Calculated properties

DD-PBE0 on HSE06 geometries gives the Mg–C complex (MgB–CB) in h-BN (P6_3/mmc) (at the measured lattice, charge -1, spin 1/2, about C1 symmetry, nucleus: B with 3 N at 1.43 to 1.44 Å, 2.47 Å from the atom with the most spin) (remark: this charge is never the stable one) an isotropic ¹¹B hyperfine coupling constant of 1.77 MHz, a b(¹¹B) (A∥ = a + 2b) of 1.42 MHz, a boron-11 quadrupole coupling constant (QCC) of 3.56 MHz and an integrated spin magnetization in the atom's Voronoi volume of 0.026 electrons.
r2SCAN+rVV10 gives hydroxylated α-Al2O3(1-102), with 4.1 terminal OH and 4.1 bridging OH per nm², after adsorbing 0.8 HF per nm² (lateral cell area of 1.22 nm²) (remark: from a provisional projection; the starting surface has a lower form) a baseline mean ICOHP per surviving Al–O back bond, prior to modification, surface Al that goes on to bond 1 added F of -4.15 eV and a mean ICOHP per intact Al–O back bond in the modified surface, surface Al carrying 1 added F of -4.38 eV.
r2SCAN on r2SCAN+rVV10 geometries gives a C atom (bonded to 2 H, O and C) of intact adsorbed EtOH on a-Si3N4 terminated by F (4.3 nm⁻²) and NH (4.3 nm⁻²) (0.86 nm⁻² coverage) (remark: one small patch, and a learned potential made the glass; the surface is metastable, as it has a lower form) a ground-state partial charge on C from Bader analysis of 0.42 e, a q_Bader(C) with the core hole (hole charge included) of -0.62 e and an adsorbate Bader electron gain in the core-hole state (overstates charge transfer) of 0.14.
PBEsol on HSE06 geometries gives an O vacancy (charge 0; 4.8 Å into the amorphous SiO2 from the interface; nearest its centre are Si at 1.2 Å, Si at 1.4 Å and O at 2.1 Å) in a stack of a-Al2O3-coated a-SiO2 (remark: atoms' shifts narrowly missed their lab check; one small model of the interface) an average initial-state O 1s BE shift due to the defect for 2 atoms 3.9 Å from its center of -0.03 eV and a defect-induced initial-state ΔE_B(O 1s) for one atom at a distance of 4.0 Å from the defect center of -0.08 eV.